Calculated properties

Compound, Space group, Case, Method, Remark, Result
(101)-oriented alpha-cristobalite SiO2 with 4.9 Q3 Si-OH surface sites per nm², -, "band of the bend of OH bonded to Si (one mode per cell) at the reacting site after the step O-H* + HfCp(NMe2)3 → O-Hf(NMe2)3* + CpH, 1.6 nm² cell", DFT (PBEsol), not checked against measurements; the product may have lower forms, IR band intensity per simulation cell (electric field along the surface normal) 18 km/mol
diamond cubic Si, -, "S–N complex (S_{Si}–N_{i}), charge 0, Cs symmetry, local vibrational mode: the 3rd highest of 3", RPBE at r²SCAN's lattice, may depend on the cell's size and k-points, wave number within the harmonic approximation 588 cm^-1
"CH3OH* on CH2CHCH2-precovered Ir(111), 2.9 CH2CHCH2 nm⁻²", -, 1.03 nm² cell, r²SCAN+rVV10//rev-vdW-DF2, the same calculation in rev-vdW-DF2 missed its lab check on clean surfaces; it binds differently on the clean surface, ΔE_ads relative to the clean surface (positive = weaker adsorption) 0.29 eV
β-Si3N4, P63/m, "C on Si's site next to C on Si's site, net spin 1 μB at charge -1 and 0 μB at charge -2, in a metastable form at charge -1", r2SCAN meta-GGA, one charge is never the lowest (negative U); such values missed their lab check, "effective phonon frequency ħΩ for charge state -1 in the -1/-2 configuration coordinate diagram 49 meV; reorganization energy in charge state -2, from the optimized geometry of charge state -1 0.65 eV; Huang–Rhys factor S for relaxation in charge state -2 from the geometry of charge state -1 7.3; effective phonon frequency ħΩ for charge state -2 in the -1/-2 configuration coordinate diagram 77 meV; spectral width of the emission at T = 0 K (e⁻ capture, initial q = -1) 0.65 eV"
cleavage of AlI3* into AlI2* + I* on an Al3Ti(110) slab terminated by Al and pre-covered by 3.6 N(CH3)2 per nm², -, 1.4 nm² cell, r²SCAN+rVV10//rev-vdW-DF2, "the same calculation in rev-vdW-DF2 missed its lab check on clean surfaces' barriers; the layer rearranges into a higher form than its reference, and a lower one may exist; the barrier may be too high, as the path starts above the reactants' lowest state; the saddle has no imaginary mode on a rigid slab", forward activation barrier from the adsorbed reactant 1.16 eV
"initially bare W(110), after adsorbing 10.6 I per nm²", -, "reaction 1/2 I2(g) → I(surface), 0.85 nm² cell", RPBE//r²SCAN+rVV10, "r2SCAN+rVV10 missed its lab check; a rebuilt layer, which a real surface needn't reach", average reaction energy from zero to this coverage -0.72 eV; mean reaction energy between 7.1 nm⁻² and this coverage 0.75 eV
"wet hydrolysis step breaking the Si–C bond of SiF3–CH2F, a low-k film cluster model with or without prior plasma exposure", -, "3 further explicit waters, in pure water, associative path", DLPNO-CCSD(T)/CBS//B3LYP-D4 plus ωB97M-V/SMD solvation, this method missed its lab check, "G(reactant complex) − G(separated reactants) at 25 °C 28.2 kJ mol⁻¹; ΔG_TS1 referenced to the separate reactants (Si–O bond making and H transfer, T = 25 °C) 40.0 kJ mol⁻¹; Gibbs free energy of the intermediate (adduct) relative to the separated reactants at 25 °C 14.1 kJ mol⁻¹; ΔG_TS2 relative to the free reactants (Si-C breaking with H transfer, T = 25 °C) 145.4 kJ mol⁻¹; ΔG of the product complex vs. separated reactants (25 °C) -96.5 kJ mol⁻¹"
In-Zn-O in the amorphous phase (In:Zn at. ratio 5:1), -, "O atom (bonded to 4 In; 2.87 Å from the defect) at an O vacancy with one H 3.4 Å away (charge -1; as H on metal; the missing O was bonded to 3 In and 1 Zn; the metals nearest to the vacant site are In at 1.7 Å, In at 2.0 Å, In at 2.4 Å, In at 2.5 Å and Zn at 3.7 Å)", HSE06 on r²SCAN geometries, "such values missed their lab check; a learned potential made the glass; the structure isn't a minimum in HSE06; it may ionize in a larger cell; metals trap two of the electrons, and in HSE06 such forms are almost never as stable as charge +1", ¹⁷O quadrupolar coupling constant C_Q -3.54 MHz
rutile TiO2, P42/mnm, "Rh on Ti's site, charge +2, spin 3/2, about C2 symmetry, nucleus: O with 3 Ti at 1.94 to 1.99 Å, 3.44 Å from the atom with the most spin, mean of 2 alike", r²SCAN on HSE06 geometries, the ground state is unsure; in a test radical the isotropic part was over 25% off the all-electron value, ¹⁷O isotropic hyperfine coupling constant -2.20 MHz; electron–nuclear dipolar coupling constant T for ¹⁷O (A∥ = A_iso + 2T) -2.25 MHz
a-Al2O3 on bixbyite-type In2O3(001), -, added F atom (bonded to 1 Al at 1.73 Å; 1.4 Å into the amorphous Al2O3 from the interface) at an O vacancy with added F (charge +1; 1.4 Å into the amorphous Al2O3 from the interface) in a stack, PBEsol ΔSCF on HSE06 geometries, atoms' shifts narrowly missed their lab check; one small model of the interface, "core-level F 1s binding energy (from the valence band maximum of bixbyite In2O3, calibrated to one measured line) 683.54 eV"
2H-phase MoS2 (P63/mmc) with 1.56% As-for-S substitution (dopant concentration 5.8×10²⁰ cm⁻³), -, "bulk layered crystal, periodic array of neutral dopants, at the undoped r2SCAN+rVV10 lattice, no spin-orbit coupling", LAK on r²SCAN+rVV10 geometries, the same calculation in HSE06 missed its lab check, calculated doping-induced band gap change between the host-like band edges -0.046 eV
LaCl3(10-10) facet, -, "ligand transfer Cl* + Hhfac → hfac* + HCl, which hands hfac to a top La atom (originally bonded to 8 Cl), 1.96 nm² cell", rev-vdW-DF2//r²SCAN+rVV10, r2SCAN+rVV10 missed its lab check on barriers, "E(TS) − E(adsorbed state) 0.53 eV; transition-state energy relative to the separated reactants -0.27 eV; reverse activation barrier relative to the adsorbed products 0.09 eV; overall barrier height with desorption, max(Ej − Ei) for state j after state i 0.67 eV"
"SiCl4/CoSi(100) adsorption system (Co/Si-terminated, 3.4 PF3/nm² preadsorbed)", -, 1.17 nm² cell, r²SCAN+rVV10//rev-vdW-DF2, the same calculation in rev-vdW-DF2 missed its lab check on clean surfaces; the slab's lower magnetic state isn't used, "adsorption energy, with more negative values meaning stronger binding -0.82 eV; ΔE_ads relative to the clean surface (positive = weaker adsorption) -0.08 eV"
"Si(OSiH3)(OH)2–OSiH3 + H3O⁺(aq) (Si–O acid hydrolysis, SiO2 cluster model)", -, "6 further explicit waters, etchant at 1 mol/L, associative path", LC-ωPBE-D3(BJ)/SMD//B3LYP-D4, "this method missed its lab check; probably too high, as the hydronium must stay beside the bond", Gibbs free energy barrier at 25 °C (largest rise from the reactants or any preceding minimum) 79.7 kJ mol⁻¹; lg(k/s⁻¹) per bond from Eyring theory at 25 °C and c(etchant) = 1 mol/L -1.2
RhSi, Pnma, neutral vacancy on the Si sublattice (VSi), RPBE on r²SCAN geometries, not checked against measurements, E_form vs. elemental bulk Si 2.79 eV
bare Ag(111) surface, -, "ordered monolayer of the carboxylic acid C12H24O2 (R-COOH → RCOO* + ½ H2, R = undecyl), 5.56 molecules per nm², 2 per cell", BEEF-vdW on rev-vdW-DF2 geometries, this kind of calculation missed its lab check; such changes were mostly too negative, ΔWF upon coating 0.00 eV
cubic Y2O3, -, "Ge–N complex (GeY–NO), charge -1, spin 1/2, on the Y site with 6 O at a mean 2.28 Å, about C1 symmetry, nucleus: Ge with 1 N at 1.82 Å and 2 O at 1.91 to 1.95 Å, part of the defect and with the most spin", PBEsol on HSE06 geometries, this charge is never the stable one, ⁷³Ge NQCC (eQV_zz/h) 58.9 MHz; Voronoi spin population of the atom 0.416 electrons
In-Ga-O in the amorphous phase (In:Ga at. ratio 2:1), -, "O atom (bonded to 2 In and 1 Ga; 1.84 Å from the defect) at interstitial H (charge +1; as a hydroxyl; nearest metals Ga at 2.4 Å, In at 2.6 Å, Ga at 2.7 Å, In at 2.7 Å and Ga at 2.8 Å)", HSE06 on r²SCAN geometries, such values missed their lab check; a learned potential made the glass, ¹⁷O quadrupolar coupling constant C_Q 4.55 MHz
missing nitrogen atom near the interface of Al0.5Ga0.5N coherently grown on GaN(0001), -, "3.6 Å into the GaN from interface 2, the N face, (000-1), of GaN against Al0.5Ga0.5N, at a site bonded to 4 Ga", HISS, one site in one model; the same calculation in HSE06 missed its lab check, "E(+3/+1) − EV, with EV of GaN 0.90 eV; E(+1/0) − EV, with EV of GaN 3.60 eV; E(0/-1) − EV, with EV of GaN 3.66 eV"
reaction Ni(iPr-dad)2(g) + 1/2 [AlCl3]2(g) + 3/2 H2(g) → NiAl(s) + 2 iPr-dad(g) + 3 HCl(g), -, "iPr-dad: 1,4-diisopropyl-1,4-diazabutadiene", optB88-vdW//rev-vdW-DF2, "this method missed its lab check, putting depositions too far uphill", "electronic energy of reaction 3.58 eV; free energy change of the reaction at 200 °C, 1 bar of each gas 1.70 eV; free energy change of the reaction at 300 °C, 1 bar of each gas 1.33 eV; free energy change of the reaction at 400 °C, 1 bar of each gas 0.96 eV"
AlF3 bulk, R-3c, etch reaction AlF3(s) + 3 iPrOH(g) → Al(OiPr)3(g) + 3 HF(g), r²SCAN+rVV10, -, overall reaction energy per atom removed 4.92 eV
"the aqueous conversion of [InBr2(H2O)4]⁺ (octahedral, singlet) to [InBr2(H2O)5]⁺ (pentagonal bipyramidal, singlet)", -, balanced by liquid water, r²SCAN-D4/SMD//B3LYP-D4 with no outer waters, not checked against measurements, ΔG⦵ at 25 °C 23.5 kJ mol⁻¹
amorphous Ga-Zn oxide (Ga:Zn = 5:1), -, "Zn atom (bonded to 4 O; 2.62 Å from the defect) at interstitial H (charge -1; as a hydroxyl; nearest metals Ga at 2.5 Å, Zn at 2.6 Å, Ga at 2.7 Å, Zn at 2.8 Å and Ga at 3.0 Å)", HSE06 on r²SCAN geometries, such values missed their lab check; a learned potential made the glass; metals trap two of the electrons, nuclear quadrupole coupling constant C_Q of ⁶⁷Zn -15.9 MHz
solid C4H14B2Cl6N2Si2 (SMILES C[Si](C)(Cl)[NH+]1[B-](Cl)(Cl)[NH+]([Si](C)(C)Cl)[B-]1(Cl)Cl), -, "molecular crystal, space group Pbca, 4 formula units per primitive cell", r²SCAN-D4//rev-vdW-DF2, the same calculation in rev-vdW-DF2 missed its lab check on differences between like compounds; melting and decomposition are ignored, log10 of the vapor pressure in Pa at 25 °C -0.8; log10 of the vapor pressure in Pa at 100 °C 2.7; log10 of the vapor pressure in Pa at 150 °C 4.4; log10 of the vapor pressure in Pa at 200 °C 5.7; sublimation temperature at 1 Torr vapor pressure 357 K